Computed values

Crystal, Space group, System, Theory, Remark, Result
Ta, Im-3m, "randomly placed Re atoms on Ta sites, 3.0 per 100 lattice sites, atoms at rest, averaged over directions", LDA + Kubo-Greenwood on PBEsol geometries, -, residual electrical resistivity 3.7 μΩ·cm; ρ_res/c (c = defect concentration) 1.2 μΩ cm per % of sites
Si2Ti, #70, "randomly placed F atoms on Si sites, 6.2 per 100 lattice sites, or 9% of the Si sites, atoms at rest, averaged over directions", r2SCAN + Kubo-Greenwood on PBEsol geometries, many defects may have changed form on relaxing, residual electrical resistivity 142 μΩ·cm; ρ_res/c (c = defect concentration) 23 μΩ cm per % of sites
Al2La, Fd-3m, "antisite disorder, long-range order parameter 0.76, where 1 is ordered and 0 random, atoms at rest, averaged over directions", PBEsol + Kubo-Greenwood, not checked against measurements; from only two cells; the lattice partly rebuilt itself on relaxing, residual electrical resistivity 135 μΩ·cm
Co2Si, Pnma, "randomly placed Si vacancies, 12.0 per 100 lattice sites, or 36% of the Si sites, begun with parallel moments, atoms at rest, averaged over directions, two spin channels in parallel", LDA + Kubo-Greenwood on PBEsol geometries, "may be somewhat high, as the method gives the perfect crystal a resistivity too; spin mixing could raise it; unreliable and perhaps mostly an artifact, as the method gives even the perfect crystal a sizable resistivity; the host has few or slow carriers, so it may be off severalfold; any ferromagnetism of this host is weak, and may not be real; the lattice partly rebuilt itself on relaxing; a cell changed shape, which a film might not allow; not fully relaxed", residual electrical resistivity 124 μΩ·cm; ρ_res/c (c = defect concentration) 10 μΩ cm per % of sites
AlNi, #221, "randomly placed Nb atoms on Al sites, 6.1 per 100 lattice sites, or 12% of the Al sites, begun with parallel moments, atoms at rest, averaged over directions, two spin channels in parallel", r2SCAN + Kubo-Greenwood on PBEsol geometries, "spin mixing could raise it; some moments ended antiparallel, which may not be the lowest order; this functional tends to overestimate metals' moments", residual electrical resistivity 71.5 μΩ·cm; ρ_res/c (c = defect concentration) 12 μΩ cm per % of sites
HfN, Fm-3m, "randomly placed Ta atoms on Hf sites, 12.0 per 100 lattice sites, or 24% of the Hf sites, atoms at rest, averaged over directions", LDA + Kubo-Greenwood on PBEsol geometries, -, residual electrical resistivity 20.6 μΩ·cm; ρ_res/c (c = defect concentration) 1.7 μΩ cm per % of sites
Rh, #225, "randomly placed Zr atoms on Rh sites, 5.8 per 100 lattice sites, atoms at rest, averaged over directions", LDA + Kubo-Greenwood on PBEsol geometries, -, residual electrical resistivity 16.9 μΩ·cm; ρ_res/c (c = defect concentration) 2.9 μΩ cm per % of sites
W, #229, "randomly placed Ti atoms on W sites, 12.0 per 100 lattice sites, atoms at rest, averaged over directions", r2SCAN + Kubo-Greenwood on PBEsol geometries, "the extrapolation to zero broadening is over 20% unsure; spin-orbit coupling, which is left out, would probably raise it", residual electrical resistivity 14.3 μΩ·cm; ρ_res/c (c = defect concentration) 1.2 μΩ cm per % of sites